Calculated properties

PET-OMat-S (machine-learned potential) gives BaCaAsBr in R-3m (remark: without LO-TO splitting) a highest Γ-point phonon frequency of 202 cm-1.
PBEsol gives Ba4As2ClBr in P2/m (on the lattice of Sr4As2ClBr) (remark: without LO-TO splitting) a highest Γ-point phonon frequency of 172 cm-1.
r²SCAN predicts that Ca2ZnWO6 in I4/m has a mass density of 6.032 g/cm3, an average nearest-neighbor distance of 2.025 Å, a cell parameter a of 5.456 Å, a unit-cell edge length c of 7.869 Å and a ⟨d⟩ from the Ca site to its 12 NNs of 2.764 Å.
PBEsol gives titanium dioxide(B) in C2/m (+1% uniaxial strain along [010]) a lowest Γ-point phonon frequency excluding acoustic modes (imaginary reported as negative) of 109.0 cm-1, a direction-averaged optical dielectric constant of 6.090 and a polarization-averaged long-wavelength refractive index of 2.468. Experiment gives unstrained TiO2 (phase not stated) a refractive index of 2.71. Experiment gives unstrained TiO2 (rutile, P42/mnm) an electronic permittivity of 7.37 (weighted mean over directions).
r2SCAN+D3(BJ)-ATM predicts that MgHg3ZnTe5 in R3m (at 1.5 GPa) has a V/N of 32.2 A^3/atom.
HISS+SOC predicts that BeHg3Te4 in P-43m has a V/N of 30.8 A^3/atom.
PBEsol gives SrZn3Si in I4mm an E_form of -0.32 eV per atom.
HISS predicts that Co3Si in P6_3/mmc (+2.4% uniaxial strain along [0001], other dimensions held) (remark: without LO-TO splitting) has a highest Γ-point phonon frequency of 371 cm-1.
SCAN0 predicts that In2Al2SbAs3 in P-4m2 (+1.5% uniaxial strain along [001]) has a computed band-gap energy of 1.82 eV.
r2SCAN+D4 predicts that InSbSe in Pm has a V/N of 33.9 A^3/atom.
r²SCAN predicts that WRuIr2 in P4/mmm (on the lattice of WRuNi2) has a ρ(300 K) of 5.5 uOhm cm.
evGW0@PBEsol gives Sr4HfPbO8 in P2/m (+2.25% shear strain between [001] and [010]) a computed lowest direct bandgap of 3.355 eV.